Formula & System & Method & Remark & Result \\
\hline
a-InZnO (In:Zn = 5:1) & In atom (bonded to 6 O; 3.55 Å from the defect) at an O vacancy holding one H (charge +1; as H on metal; the missing O was bonded to 3 In; nearest metals In at 2.0 Å, In at 2.0 Å, In at 2.2 Å, Zn at 3.3 Å and In at 3.6 Å) & LAK on r²SCAN geometries & such values missed their lab check, which had only other elements; a learned potential made the glass & ¹¹⁵In NQCC (C_Q) -280 MHz \\
a-InZnO (In:Zn = 1:2) & In atom (bonded to 6 O at 2.08 to 2.33 Å), pristine, quenched model 7 & r2SCAN & such values missed their lab check, which had only other elements; a learned potential made the glass & ¹¹⁵In NQCC (C_Q) 274 MHz; EFG tensor asymmetry 0.49 \\
a-InZnO (In:Zn = 2:1) & In atom (bonded to 6 O; to 5 O without the defect; 2.56 Å from the defect) at interstitial H (charge +1; as a hydroxyl; nearest metals In at 2.6 Å, Zn at 2.6 Å, In at 2.7 Å, In at 2.7 Å and In at 3.0 Å) & r2SCAN & such values missed their lab check, which had only other elements; a learned potential made the glass; includes a lasting rearrangement of the glass & ¹¹⁵In NQCC (C_Q) 162 MHz; EFG tensor asymmetry 0.53 \\
a-In–Ga–Zn–O with cation ratio In:Ga:Zn = 3:1:1 & In atom (bonded to 6 O at 2.05 to 2.34 Å), pristine, quenched model 7 & HSE06 on r²SCAN geometries & such values missed their lab check, which had only other elements; a learned potential made the glass & ¹¹⁵In NQCC (C_Q) -312 MHz \\
a-In–Ga–Zn–O with cation ratio In:Ga:Zn = 5:1:6 & In atom (with a share of the trapped electrons; neighbours O at 2.15, 2.18, 2.20, 2.27 and 2.31 Å; nearest metal Zn at 2.62 Å; 2.53 Å from the defect) at interstitial H (charge -1; as a hydroxyl; nearest metals Ga at 2.4 Å, In at 2.5 Å, Ga at 2.5 Å, Zn at 2.6 Å and Zn at 2.6 Å) & HSE06 on r²SCAN geometries & such values missed their lab check, which had only other elements; a learned potential made the glass; it may ionize in a larger cell; metals trap two of the electrons, and in HSE06 such forms are almost never as stable as charge +1; includes a lasting rearrangement of the glass & ¹¹⁵In NQCC (C_Q) -176 MHz; EFG tensor asymmetry 0.44 \\
amorphous In2O3 & In atom (neighbours O at 2.16, 2.19, 2.21, 2.24 and 2.36 Å; H at 1.94 Å; nearest metal In at 2.96 Å; 1.94 Å from the defect) at interstitial H (charge -1; as H on metal; nearest metals In at 1.9 Å, In at 2.1 Å, In at 2.9 Å, In at 3.3 Å and In at 3.4 Å) & LAK on r²SCAN geometries & such values missed their lab check, which had only other elements; a learned potential made the glass; usually not the lowest form at this charge & ¹¹⁵In NQCC (C_Q) 202 MHz; EFG tensor asymmetry 0.72 \\
a-In–Ga–Zn–O with cation ratio In:Ga:Zn = 2:1:3 & In atom (bonded to 5 O; to 6 O without the defect; 2.18 Å from the defect) at an O vacancy (charge 0; the missing O was bonded to 3 In and 1 Zn; nearest metals In at 2.2 Å, In at 2.3 Å, Zn at 2.4 Å, Zn at 3.2 Å and Zn at 3.2 Å) & r2SCAN & such values missed their lab check, which had only other elements; a learned potential made the glass; it may ionize in a larger cell; includes a lasting rearrangement of the glass & ¹¹⁵In NQCC (C_Q) 185 MHz; EFG tensor asymmetry 0.84 \\
a-In–Ga–Zn–O with cation ratio In:Ga:Zn = 3:2:1 & In atom (bonded to 6 O; 3.71 Å from the defect) at interstitial H (charge -1; as H on metal; nearest metals Ga at 1.6 Å, Ga at 2.9 Å, In at 3.0 Å, Zn at 3.5 Å and Ga at 3.5 Å) & LAK on r²SCAN geometries & such values missed their lab check, which had only other elements; a learned potential made the glass; usually not the lowest form at this charge & ¹¹⁵In NQCC (C_Q) 188 MHz \\
amorphous In-Ga-Zn oxide (In:Ga:Zn = 2:3:1) & In atom (bonded to 5 O; 2.99 Å from the defect) at an O vacancy (charge +2; the missing O was bonded to 2 In and 2 Zn; nearest metals In at 1.8 Å, Zn at 2.0 Å, Zn at 2.3 Å, In at 3.0 Å and Ga at 3.3 Å) & HSE06 on r²SCAN geometries & such values missed their lab check, which had only other elements; a learned potential made the glass & ¹¹⁵In NQCC (C_Q) -334 MHz \\
amorphous In-Ga oxide (In:Ga = 1:1) & In atom (bonded to 6 O; 3.99 Å from the defect) at an O vacancy (charge +2; the missing O was bonded to 3 In and 1 Ga; nearest metals In at 2.1 Å, Ga at 2.2 Å, In at 2.3 Å, In at 2.6 Å and Ga at 3.4 Å) & LAK on r²SCAN geometries & such values missed their lab check, which had only other elements; a learned potential made the glass & ¹¹⁵In NQCC (C_Q) 280 MHz \\
a-InGaO (In:Ga = 2:1) & In atom (bonded to 5 O at 2.06 to 2.24 Å) (the lower in coupling of 2 such), pristine, quenched model 4 & r2SCAN & such values missed their lab check, which had only other elements; a learned potential made the glass & ¹¹⁵In NQCC (C_Q) -195 MHz; EFG tensor asymmetry 0.40 \\
a-In–Ga–Zn–O with cation ratio In:Ga:Zn = 1:1:2 & In atom (bonded to 5 O; 3.20 Å from the defect) at an O vacancy holding two H (charge 0; as two H on metals; the missing O was bonded to 1 Ga and 2 Zn; nearest metals Ga at 1.9 Å, Zn at 1.9 Å, Zn at 2.1 Å, Zn at 3.1 Å and Ga at 3.3 Å) & r2SCAN & such values missed their lab check, which had only other elements; a learned potential made the glass & ¹¹⁵In NQCC (C_Q) 118 MHz; EFG tensor asymmetry 0.81 \\
a-In–Ga–Zn–O with cation ratio In:Ga:Zn = 5:1:3 & In atom (bonded to 6 O; 3.71 Å from the defect) at interstitial H (charge -1; as H on metal; nearest metals In at 1.8 Å, In at 2.0 Å, Zn at 2.5 Å, Zn at 2.7 Å and In at 2.9 Å) & LAK on r²SCAN geometries & such values missed their lab check, which had only other elements; a learned potential made the glass; usually not the lowest form at this charge; the sign means little, as η is near 1 & ¹¹⁵In NQCC (C_Q) -180 MHz \\
amorphous InGaZnO4 cooled from the melt at 3 K/ps & In atom (with a share of the trapped electrons; neighbours O at 2.14, 2.22 and 2.29 Å; nearest metal In at 2.98 Å; 1.41 Å from the defect) at an O vacancy (charge 0; the missing O was bonded to 2 In and 1 Ga; nearest metals In at 1.4 Å, In at 2.3 Å, Ga at 2.4 Å, In at 3.1 Å and Zn at 3.2 Å) & HSE06 on r²SCAN geometries & such values missed their lab check, which had only other elements; a learned potential made the glass & ¹¹⁵In NQCC (C_Q) 329 MHz; EFG tensor asymmetry 0.43 \\
a-InGaO (In:Ga = 1:5) & In atom (bonded to 7 O; to 6 O without the defect; 3.41 Å from the defect) at an O vacancy with two H 3.9 and 4.1 Å away (charge 0; as two H on metals; the missing O was bonded to 3 Ga; the metals nearest to the vacant site are Ga at 2.1 Å, Ga at 2.1 Å, Ga at 2.8 Å, Ga at 2.9 Å and Ga at 2.9 Å) & HSE06 on r²SCAN geometries & such values missed their lab check, which had only other elements; a learned potential made the glass; includes a lasting rearrangement of the glass; the sign means little, as η is near 1 & ¹¹⁵In NQCC (C_Q) 195 MHz \\
a-In–Ga–Zn–O with cation ratio In:Ga:Zn = 2:1:1 & In atom (bonded to 6 O; 3.20 Å from the defect) at interstitial H (charge +1; as a hydroxyl; nearest metals Ga at 2.3 Å, In at 2.6 Å, In at 2.8 Å, Ga at 3.1 Å and In at 3.2 Å) & r2SCAN & such values missed their lab check, which had only other elements; a learned potential made the glass; includes a lasting rearrangement of the glass & ¹¹⁵In NQCC (C_Q) -215 MHz; EFG tensor asymmetry 0.62 \\